First-principles data

O_P-O_P in GaP (gallium(III) phosphide) (charge +2, C2v symmetry, local vibrational mode: the 2nd highest of 6 found about its light atoms, shared by the defect's O and O) was studied in r2SCAN, where its share of the mode's kinetic energy (on the other of the defect's two O) equals 0.37, its share of the mode's kinetic energy (on one of the defect's two O) equals 0.37, its share of the mode's kinetic energy (on a Ga 1.99 Å from the defect's O) equals 0.02 and its angle of the motion from a ⟨110⟩ direction (for the other of the defect's two O) equals 0 degrees.
Within r2SCAN, Li on Zn's site next to Si on Zn's site in wurtzite ZnO (space group P63mc) (charge +1, Cs symmetry, local vibrational mode: the 8th highest of 8 found about its light atoms, in a phonon gap) (remark: further local modes may be missing) is found to have a share of the mode's kinetic energy (on an O 1.64 Å from the defect's Si) of 0.32, a share of the mode's kinetic energy (on an O 1.66 Å from the defect's Si) of 0.31, a share of the mode's kinetic energy (on an O 1.67 Å from the defect's Si, the higher in share of 2 such) of 0.09, a share of the mode's kinetic energy (on the defect's Li) of 0.09, a share of the mode's kinetic energy (on an O 1.67 Å from the defect's Si, the lower in share of 2 such) of 0.03 and a share of the mode's kinetic energy (on the defect's Si) of 0.02.
Within r2SCAN, O on Se's site next to a vacancy of W in 2H-WSe2 (space group P63/mmc) (2H polytype, at the measured lattice, charge -1, Cs symmetry, local vibrational mode: the highest of 4) (remark: the ground state's spin is unsure) is found to have a share of the mode's kinetic energy (on the defect's O) of 0.93, a share of the mode's kinetic energy (on a W 1.95 Å from the defect's O) of 0.04, a share of the mode's kinetic energy (on a W 1.96 Å from the defect's O) of 0.03 and an angle of the motion from the c axis (for the defect's O) of 36 degrees.
Within r2SCAN, N_P-O_P in InP (indium(III) phosphide) (charge +1, Cs symmetry, local vibrational mode: the 6th highest of 6, in a phonon gap) (remark: the structure may be metastable in r2SCAN) is found to have a share of the mode's kinetic energy (on the defect's O) of 0.77, a share of the mode's kinetic energy (on an In 2.21 Å from the defect's O, the highest in share of 3 such) of 0.06, a share of the mode's kinetic energy (on an In 2.21 Å from the defect's O, the 2nd highest in share of 3 such) of 0.05, a share of the mode's kinetic energy (on an In 2.21 Å from the defect's O, the 3rd highest in share of 3 such) of 0.05 and an angle of the motion from a ⟨111⟩ direction (for the defect's O) of 1 degrees.
Li on Ga's site in wurtzite GaN (space group P63mc) (charge -2, C3v symmetry, local vibrational mode: the 5th highest of 7, mostly of atoms other than the defect's Li, in a phonon gap) was studied in r2SCAN, where its share of the mode's kinetic energy (on a nearby Ga, the lower in share of 2 such) equals 0.02.
Al on Si's site next to C on N's site in Si2N2O (space group Cmc21) (charge 0, C1 symmetry, local vibrational mode: the only one, in a phonon gap) was studied in r2SCAN, where its share of the mode's kinetic energy (on the defect's C) equals 0.66, its share of the mode's kinetic energy (on an Al 1.96 Å from the defect's C) equals 0.08, its share of the mode's kinetic energy (on a Si 1.82 Å from the defect's C) equals 0.07 and its share of the mode's kinetic energy (on a Si 1.81 Å from the defect's C) equals 0.04.
Within r2SCAN, Al on Si's site next to interstitial C in 4H-SiC (space group P63mc) (4H polytype, charge +3, Cs symmetry, local vibrational mode: the 6th highest of 7 found about its light atoms, mostly of atoms other than the defect's C and Al, in a phonon gap) (remark: further local modes may be missing) is found to have a share of the mode's kinetic energy (on a C 2.12 Å from the defect's Al) of 0.60, a share of the mode's kinetic energy (on a Si 2.48 Å from the defect's Al, the higher in share of 2 such) of 0.06 and a share of the mode's kinetic energy (on a Si 2.48 Å from the defect's Al, the lower in share of 2 such) of 0.04.
Within r2SCAN, Al_Hf-N_O in ordered Hf0.5Zr0.5O2 (space group No. 7) (polar orthorhombic phase, Hf and Zr in alternate (001) planes, charge +3, at a 3-fold site of O, C1 symmetry, local vibrational mode: the 2nd highest of 2, an asymmetric O-N-O stretch) is found to have a share of the mode's kinetic energy (on the defect's N) of 0.60, a share of the mode's kinetic energy (on an O 1.35 Å from the defect's N) of 0.21 and a share of the mode's kinetic energy (on an O 1.34 Å from the defect's N) of 0.14.
Within r2SCAN, N_O-W_In in bixbyite indium sesquioxide (space group No. 206) (charge +2, C1 symmetry, local vibrational mode: the highest of 6, mainly a stretch of W-N) is found to have a share of the mode's kinetic energy (on the defect's N) of 0.85, a share of the mode's kinetic energy (on a W 1.80 Å from the defect's N) of 0.03, a share of the mode's kinetic energy (on an O 2.65 Å from the defect's N) of 0.03, a share of the mode's kinetic energy (on an O 2.87 Å from the defect's N) of 0.03, a share of the mode's kinetic energy (on a nearby O) of 0.02 and an angle of the motion from a ⟨111⟩ direction (for the defect's N) of 13 degrees.
Within r2SCAN, the N_i defect in GaAs (gallium(III) arsenide) (charge +1, Cs symmetry, local vibrational mode: the 3rd highest of 3) (remark: the structure may be metastable in r2SCAN; may lie within the host's longitudinal optical band) is found to have a share of the mode's kinetic energy (on an As 1.90 Å from the defect's N, the higher in share of 2 such) of 0.21, a share of the mode's kinetic energy (on an As 1.90 Å from the defect's N, the lower in share of 2 such) of 0.21, a share of the mode's kinetic energy (on a Ga 1.86 Å from the defect's N) of 0.19 and a share of the mode's kinetic energy (on the defect's N) of 0.19.
Si on Al's site next to interstitial O in α-Al2O3 (space group R-3c) (charge +1, C1 symmetry, local vibrational mode: the highest of 2, an asymmetric O-O-Si stretch) was studied in r2SCAN, where its share of the mode's kinetic energy (on the defect's O) equals 0.57, its share of the mode's kinetic energy (on an O 1.41 Å from the defect's O) equals 0.33, its share of the mode's kinetic energy (on the defect's Si) equals 0.08 and its angle of the motion from the c axis (for the defect's O) equals 75 degrees.
B_C-Mg_C in diamond (carbon) (charge -1, C3v symmetry, local vibrational mode: the only one, 2-fold degenerate) was studied in r2SCAN, where its share of the mode's kinetic energy (on the defect's B) equals 0.33, its share of the mode's kinetic energy (on a C 1.51 Å from the defect's B, the highest in share of 3 such) equals 0.17, its share of the mode's kinetic energy (on a C 1.51 Å from the defect's B, the 2nd highest in share of 3 such) equals 0.15 and its share of the mode's kinetic energy (on a C 1.51 Å from the defect's B, the 3rd highest in share of 3 such) equals 0.15.